Formula; Case; Method; Remark; Result
Co(CH2CHCH2)(CO)3* + H* → Co(CO)3* + CH3CHCH2* on Co/Si-terminated CoSi(100) with 15.4 H·nm⁻² preadsorbed; 1.56 nm² surface supercell; rev-vdW-DF2; "this method missed its lab check on clean surfaces' barriers; an adsorbed state may be short-lived; the barrier may be too low, as DFT didn't follow the whole path; only an estimate, as no saddle converged; further bonds break past the saddle"; ΔE‡ from the separately adsorbed reactants 0.95 eV
CH3C* + O* → CH2C* + OH* step on the (100) surface of Rh; -; optB88-vdW//rev-vdW-DF2; the same calculation in rev-vdW-DF2 missed its lab check; ΔE‡ from the separately adsorbed reactants 1.37 eV
the reaction MoBr4* + Si* → MoBr3* + SiBr* on Si-terminated Mo3Si(110) precovered with 8.9 Si per nm²; 1.35 nm² cell; rev-vdW-DF2; "this method missed its lab check on clean surfaces' barriers; an adsorbed state may be short-lived; only an estimate, as no saddle converged"; ΔE‡ from the separately adsorbed reactants 0.77 eV
reaction of adsorbed Ru(CO)5 with adsorbed O to give adsorbed Ru(CO)4 and adsorbed CO2 on Ru(0001) pre-covered with 10.1 O atoms per nm²; 1.59 nm² surface supercell; rev-vdW-DF2; "this method missed its lab check on clean surfaces' barriers; an adsorbed state may be short-lived; the path may rise further; only an estimate, as no saddle converged"; ΔE‡ from the separately adsorbed reactants 1.89 eV
reaction Ti(CH3)Cl3* + H* → Ti(CH3)Cl2* + HCl* on Al-terminated γ-TiAl(110) precovered with 8.8 H per nm²; 1.37 nm² surface supercell; rev-vdW-DF2; "this method missed its lab check on clean surfaces' barriers; only an estimate, as no saddle converged"; "ΔE‡ from the separately adsorbed reactants 2.19 eV; change in transition-state energy from the clean surface, with both energies relative to the gas 0.28 eV"
SiH4_ads + F_ads → SiH3_ads + HF_ads on mixed Si/Ti-terminated C54-TiSi2(131) (a < b < c); -; optB88-vdW//rev-vdW-DF2; "the same calculation in rev-vdW-DF2 missed its lab check; a lower path, on which other bonds change too, may exist"; ΔE‡ from the separately adsorbed reactants 2.00 eV
Mo(CH3)Cl3* + H* → MoCl3* + CH4* step on the (111) surface of Mo; -; optB88-vdW//rev-vdW-DF2; "the same calculation in rev-vdW-DF2 missed its lab check; only an estimate, as no saddle converged; further bonds break past the saddle"; ΔE‡ from the separately adsorbed reactants 0.71 eV
reaction Ir(EtCp)(chd)* + O* → Ir(cyclo[C(CHCH3)CHCHCHCH])(chd)* + OH* on Ir(111) precovered with 7.4 O per nm²; 1.61 nm² cell, chd: 1,3-cyclohexadiene; rev-vdW-DF2; "this method missed its lab check on clean surfaces' barriers; includes a transfer of charge that depends on the cell, and is probably overstated; an adsorbed state may be short-lived"; ΔE‡ from the separately adsorbed reactants 0.97 eV
reaction Si3H8* + Cl* → SiH3SiH2SiH2* + HCl* on Si-terminated IrSi(011) (axes b < a < c) precovered with 7.6 Cl per nm²; 1.57 nm² surface supercell; RPBE//rev-vdW-DF2; the layer rearranges into a higher form than its reference, and a lower one may exist; ΔE‡ from the separately adsorbed reactants 2.55 eV
Al(C2H5)2_ads + CuCl_ads → Al(C2H5)2Cl_ads + Cu_ads on mixed Al/Cu-terminated θ-CuAl2(101); -; RPBE//rev-vdW-DF2; "the saddle is only one stage's, and another may be higher; DFT didn't follow the whole path"; ΔE‡ from the separately adsorbed reactants 0.08 eV
the reaction Al(CH3CH(CH2)CH3)2* + ZrI4* → Al(CH3CH(CH2)CH3)2I* + ZrI3* on Al-terminated D023-ZrAl3(110); -; r2SCAN+rVV10//rev-vdW-DF2; "the same calculation in rev-vdW-DF2 missed its lab check; close to its periodic image, so may depend on the cell's size"; ΔE‡ from the separately adsorbed reactants 0.71 eV
Zn(C2H5)_ads + WOF4_ads → Zn(C2H5)F_ads + WOF3_ads over W(110); -; r2SCAN+rVV10//rev-vdW-DF2; "the same calculation in rev-vdW-DF2 missed its lab check; a lower path, on which other bonds change too, may exist; only an estimate, as no saddle converged"; ΔE‡ from the separately adsorbed reactants 1.15 eV
reaction Cu(hfac)(vtms)* + H* → Cu(vtms)* + Hhfac* on Al/Cu-terminated η2-CuAl(001) (axes b < c < a); Hhfac: hexafluoroacetylacetone (enol), hfac: hexafluoroacetylacetonate, vtms: vinyltrimethylsilane, SiC5H12; rev-vdW-DF2; "this method missed its lab check; the saddle is only one stage's, and another may be higher; DFT didn't follow the whole path"; ΔE‡ from the separately adsorbed reactants 1.43 eV
reaction MoO2Br2* + SiI3* → MoO2Br* + SiBrI3* on Mo/Si-terminated tetragonal MoSi2(110); -; rev-vdW-DF2; "this method missed its lab check; a much lower path may exist"; ΔE‡ from the separately adsorbed reactants 1.30 eV
the reaction Co(acac)2* + H* → Co(acac)* + Hacac* on Si-terminated CoSi2(111) precovered with 8.1 H per nm²; 1.49 nm² cell, Hacac: acetylacetone (enol), acac: acetylacetonate; r2SCAN+rVV10//rev-vdW-DF2; "the same calculation in rev-vdW-DF2 missed its lab check on clean surfaces' barriers; the layer has a lower arrangement that the search missed; the barrier may be too high, as the path starts above the reactants' lowest state; DFT didn't follow the whole path"; ΔE‡ from the separately adsorbed reactants 1.27 eV
the reaction Al(CH3)2Cl* + RuF5* → Al(CH3)2ClF* + RuF4* on Al/Ru-terminated RuAl(110); -; RPBE//rev-vdW-DF2; "the path may rise further; only an estimate, as no saddle converged; further bonds break past the saddle"; ΔE‡ from the separately adsorbed reactants 0.19 eV
surface step Ni(acac)2* + O* → Ni(acac)* + CH3C(O)2CHC(CH3)O* on the nickel (111) surface; acac: acetylacetonate; rev-vdW-DF2; this method missed its lab check; ΔE‡ from the separately adsorbed reactants 1.83 eV